Calculations on Ta3Nb2C5 (space group C2/m) with PET-OMat-S (machine-learned potential) yield a ΔEf of -0.60 eV atom⁻¹.

Calculations on Sn3SiO8 (space group Cmmm) (Pmmm ordering, 50% unlike pairs) with rSCAN (remark: doubtful: it includes the strain energy of another functional's geometry) yield a ΔEf of -2.05 eV atom⁻¹.

Calculations on WSnS3Se (space group Pm) with PBE+D3(BJ) yield a ΔEf of -0.36 eV atom⁻¹.

Calculations on Ag3AsO3 (space group R3c) with SevenNet-0 (machine-learned potential) yield a ΔEf of -0.56 eV atom⁻¹.

Calculations on Gd3TiC (space group Pm-3m) with SevenNet-0 (machine-learned potential) yield a ΔEf of 0.06 eV atom⁻¹.

Calculations on PtInTl (space group F-43m) with DFT (PBE) yield a ΔEf of -0.25 eV atom⁻¹.

With r2SCAN meta-GGA, we obtain for Hf5Nb3C8 (space group P4mm) (remark: doubtful: it includes the strain energy of another functional's geometry) a ΔEf of -0.97 eV atom⁻¹.

Calculations on Sc3GaO6 (space group R3) with DFT (PBEsol) yield a ΔEf of -3.19 eV atom⁻¹.